According to PBEsol ΔSCF on r2SCAN+rVV10 geometries, a surface Si atom (bonded to O and 2 C, and to S of the adsorbate; 1.4 Å below the adsorbate-free surface's top heavy atom) beside reacted atomic S (turned into CH3S (with CH3 from the slab, on Si)) on SiO2(101) (α-cristobalite, OSiMe3: 2.4 nm⁻², OH: 2.4 nm⁻²) (coverage 0.61 per nm²) (remark: its lab check passed, but had no case like this; one of several forms of this termination; other products may be lower) has a binding energy Eb of the silicon 2p3/2 level with respect to the vacuum level of the surface without adsorbates (calibrated to one measured line) of 105.91 eV and a Si 2p3/2 relative binding energy (substrate line set to zero) of -1.67 eV.